First-principles data

Formula  Space group  System  Method  Remark  Result
MgCdO2  R-3m  -  DFT-LDA  -  volume 10.7 Å³/atom
ZrS  P-62m  -  HSE06 hybrid DFT  -  lowest optical phonon at the zone centre (negative if imaginary) 99.80 cm⁻¹
ZrTiHfN3  Imm2  -  TM  -  density of states within about 0.2 eV of the Fermi level 0.391 states/eV per atom
CaMg2La  Fm-3m  -  HISS  -  theoretical band gap 0.00 eV
SnSi7  P-4m2  -0.5% biaxial strain in the (001) plane  rVV10  -  volume 22.2 Å³/atom
Li2InAlSe4  I-4  -  TM  -  hole mass (harmonic mean over directions) 0.650 m_e
Ti3Ag  Pm-3n  -  r2SCAN meta-GGA  -  formation energy 0.02 eV/atom
MgPd5  Cmmm  -  DFT-LDA  -  formation energy -0.34 eV/atom
AgCd2GaTe4  I-42m  -  DFT (PBEsol)  -  mean electron effective mass 0.05 m_e
CuAu-ordered CuAlSe2  -  +0.8% uniaxial deformation along [110]  vdW-DF-cx  doubtful: differences from other cells or methods may come from unequal k-meshes, smearings or other settings  lowest optical phonon at the zone centre (negative if imaginary) 51.00 cm⁻¹
NbW3CN3  Amm2  -  PBEsol+DMFT  -  largest lasting moment of a d shell in the paramagnet 0.000 μB; largest instantaneous moment of a d shell 1.599 μB; mass enhancement of the quasiparticles 1.010
CsRbSbF5  Amm2  +1.6% isotropic strain within the (100) plane  DFT (PBEsol)  -  volume 20.7 Å³/atom